{"formula": "pristine Mo(110)", "case": "full inhibitor layer of trimethylamine (bound by NMe3 → C3H8N* + ½ H2), 1.54 nm² cell, 3.3 molecules per nm²", "xc": "r2SCAN+rVV10", "remark": "its electronic state is in doubt", "mean C-Mo bond length to the surface [Å]": 2.38, "mean N-Mo bond length to the surface [Å]": 2.33, "mean Q_Bader of a molecule's largest adsorbed fragment [e]": -0.58, "change in the cell's dipole moment from the uninhibited surface (positive if its positive end points outward) [e Å]": 2.05}